First-principles data

With r2SCAN+rVV10, we obtain for Sb substituting for Mg in ordered Mg0.75Cd0.25Te in P-43m, cubic (an ordered alloy) an antimony Bader net charge at a total defect charge of +2 of 0.65 e, an antimony Bader net charge at a total defect charge of +1 of 0.68 e, an antimony Bader net charge at a total defect charge of 0 of 0.43 e and an antimony Bader net charge at a total defect charge of -1 of -0.03 e.
With r2SCAN+rVV10, we obtain for a neutral Sb atom on N's site in clean GaN(0001) surface with gallium adatoms in a (2×2) arrangement (1.05 nm² cell) a Sb Bader charge, sixth atomic layer of -0.69 e.